DFT results

When LaGdO₂ in R-3m, No. 166 is calculated with r2SCAN+rVV10, the mean atomic volume is 15.7 Å³ per atom.

When Fe₁₉Si₁₂O₄₈ in P-1, No. 2 is calculated with r2SCAN+U+rVV10, the mean atomic volume is 10.9 Å³ per atom.